DFT results

Pt(110) grown on Zr5Te4(100), fit 4 / r2SCAN+rVV10 / separation work 2.89 J/m2 / minimum distance across the interface d_min 2.55 angstrom / Φ(Pt) − Φ(Zr5Te4) 2.01 eV
TiTc(111) grown on cubic ZnS(111)A, fit 2 / r2SCAN+rVV10 / minimum distance across the interface d_min 2.35 angstrom / interface dipole 0.759 eV